DFT results

GeBr4 (P-43m) by r2SCAN+rVV10 -> magnetic moment per atom 0.0 Bohr magnetons per atom
beta-AgI (P63mc) by a model fitted to full electron-phonon transport (PBEsol, on bands fitted to HSE06's, with spin-orbit coupling) -> p-type PF_max (averaged over directions, model fitted to full electron-phonon matrix elements) 11 μW/(cm K²), n-type PF_max (averaged over directions, model fitted to full electron-phonon matrix elements) 6.0 μW/(cm K²)